Computed values

Compound  Theory  Remark  n-type Schottky barrier height [eV]  p-type Schottky barrier height [eV]
film of tetragonal ditantalum silicide (101) on cubic Ca3SnO(110)  r²SCAN+rVV10 with HSE06 band edges  this method failed a lab check: a barrier's change between two metals on one substrate  0.514  -0.273